Calculated properties

1. 6H-perovskite Ba$_{3}$MgRu$_{2}$O$_{9}$: r2SCAN and HSE06 total (electronic + ionic) dielectric constant 17.8
2. chalcopyrite CuBSe2 (I-42d): r2SCAN meta-GGA total (electronic + ionic) dielectric constant 9.9
3. BaVO$_{2}$(PO$_{4}$) (P2$_{1}$/c): r2SCAN meta-GGA total (electronic + ionic) dielectric constant 12.2
4. Zn$_{2}$MnF$_{6}$ (zinc manganese fluoride) (R3): r2SCAN+U and HSE06 total (electronic + ionic) dielectric constant 6.3
5. InVSe$_{3}$ (indium vanadium selenide) (P2$_{1}$/m): r2SCAN and PBEsol+U total (electronic + ionic) dielectric constant 17.2
6. BeP2 (P41212): r2SCAN meta-GGA total (electronic + ionic) dielectric constant 8.8
7. CuZnP$_{4}$O$_{12}$ (C2/c): r2SCAN and HSE06 total (electronic + ionic) dielectric constant 7.1
8. CuMgCoF$_{6}$ (copper magnesium cobalt fluoride) (C2/c): r2SCAN+U and HSE06 total (electronic + ionic) dielectric constant 5.9
9. MnFe(PO4)2 (Pmc21): r2SCAN+U and HSE06 total (electronic + ionic) dielectric constant 9.8
10. Sr2ScF7 (P21/c): r2SCAN meta-GGA total (electronic + ionic) dielectric constant 8.6
11. AlIrF6 (R-3): r2SCAN meta-GGA total (electronic + ionic) dielectric constant 4.6
12. MgTiIrGa (F-43m): r2SCAN meta-GGA total (electronic + ionic) dielectric constant 35.5
13. CsNbB$_{2}$O$_{6}$ (Pmn2$_{1}$): r2SCAN meta-GGA total (electronic + ionic) dielectric constant 9.6
14. Ba2TeO5 (C2): r2SCAN meta-GGA total (electronic + ionic) dielectric constant 7.9
15. HfVO$_{4}$ (hafnium vanadium oxide) (P2/c): r2SCAN+U and HSE06 total (electronic + ionic) dielectric constant 23.3
16. Bi2Se2S (R3m): r2SCAN and r2SCAN+rVV10 total (electronic + ionic) dielectric constant 57.9
17. CuC$_{6}$H$_{8}$O$_{4}$·2H$_{2}$O (P-1): r2SCAN+rVV10 and HSE06 total (electronic + ionic) dielectric constant 3.8
18. tin(II) bromide (SnBr$_{2}$) (Pnma): r2SCAN and r2SCAN+rVV10 total (electronic + ionic) dielectric constant 31.4
19. ordered CdTe$_{0.8}$Se$_{0.2}$ (P3m1): r2SCAN and r2SCAN+rVV10 total (electronic + ionic) dielectric constant 10.2
20. ZnIn$_{2}$Se$_{2}$S$_{2}$ (C2): r2SCAN and r2SCAN+rVV10 total (electronic + ionic) dielectric constant 9.6
21. C$_{4}$H$_{3}$Cl$_{4}$O$_{4}$Rb (P-1): r2SCAN and r2SCAN+rVV10 total (electronic + ionic) dielectric constant 3.7
22. CdZn$_{2}$S$_{3}$ (cadmium zinc sulfide) (Cc): r2SCAN meta-GGA total (electronic + ionic) dielectric constant 8.9
23. magnesium chromate (MgCrO$_{4}$) (Cmcm): r2SCAN meta-GGA total (electronic + ionic) dielectric constant 7.4
24. denningite-type CuMnTe$_{4}$O$_{10}$: r2SCAN+U and HSE06 total (electronic + ionic) dielectric constant 13.9